DFT results

PrScS3 (space group Pnma, #62) by r2SCAN+rVV10 (remark: 4f moments left out) => magnetic moment 0.0 μB/atom
K4LiIrSn9 (space group I4mm) by r2SCAN+rVV10 => atomic volume 35 Å^3/atom
K3ZnW2O9 (space group Cmme, #67) by r2SCAN+U => maximum local magnetic moment 0.82 Bohr magnetons, magnetic polarization J 0.00 T, energy of the lowest non-ferromagnetic order relative to the ferromagnetic state -4 meV per magnetic atom
K5Pd7Sc5Te19 (space group P3m1, #156) by r2SCAN+rVV10 => B_0 50 GPa
D022 TaAl3 (space group I4/mmm) by r2SCAN meta-GGA => ΔE for the lowest-energy site swap of two unlike atoms 3.62 eV
Ti5TcO12 (space group P-421m, #113) by HSE06 hybrid DFT => theoretical band-gap energy 2.2 eV
K7Cu6Au22 (space group C2/m, #12) by r2SCAN meta-GGA => crystallographic density D_x 11.22 g/cc, formation energy with respect to competing phases 51 meV atom⁻¹, E_coh 3.18 eV per atom, DOS at E_F 0.22 per eV per atom
Nb5Sb4 (space group I4/m, #87) by r2SCAN meta-GGA => crystallographic density D_x 8.18 g/cc, formation energy with respect to competing phases -24 meV atom⁻¹, E_coh 5.07 eV per atom, DOS at E_F 0.46 per eV per atom; vs experimental value: density 8.17 g/cm³